Computed values

hexagonal AuCoAs (P-62m), pressurized to 2.5 GPa by DFT (PBEsol) (remark: doubtful) → shortest distance from Co to its first shell of neighbours 2.538 Å
monoclinic IrCoSi2 (P2_1) by DFT (PBEsol) → shortest distance from Co to its first shell of neighbours 2.327 Å, longest distance from Co to its first shell of neighbours 2.866 Å
monoclinic Fe3Co2Ni (P2/m) by DFT (PBE) → shortest distance from Co to its first shell of neighbours 2.436 Å, longest distance from Co to its first shell of neighbours 2.951 Å
monoclinic Fe2CoNi (P2/m) by DFT (PBE) → shortest distance from Co to its first shell of neighbours 2.433 Å, longest distance from Co to its first shell of neighbours 2.474 Å
monoclinic CoNiAl2 (Pm) by DFT (PBEsol) → shortest distance from Co to its first shell of neighbours 2.354 Å, longest distance from Co to its first shell of neighbours 3.034 Å
Co4HfZrSi4 (C2/m) by DFT (PBEsol) → shortest distance from Co to its first shell of neighbours 2.212 Å, longest distance from Co to its first shell of neighbours 2.222 Å
monoclinic Nb3Co3SnGeSi2 (Pm) by DFT (r2SCAN) → shortest distance from Co to its first shell of neighbours 2.202 Å, longest distance from Co to its first shell of neighbours 2.605 Å
Fe3Co2 (C2/m) by DFT (PBE) → shortest distance from Co to its first shell of neighbours 2.450 Å, longest distance from Co to its first shell of neighbours 2.476 Å